Calculated properties

* bare Ir(111) surface, surface Ir atom (bonded to 9 Ir, and to Cl and Mo of the adsorbate; 0.1 Å above the adsorbate-free surface's top heavy atom) beside the adsorbed product of the step MoCl5 → MoCl4* + Cl*, adsorbate coverage of 0.98 per nm²: r2SCAN+rVV10 (remark: the product may have lower forms) shortest Ir–Ir bond length 2.67 Å, longest Ir–Ir bond length 2.84 Å, surface–adsorbate Ir–Cl bond length 2.43 Å, surface–adsorbate Ir–Mo bond length 2.92 Å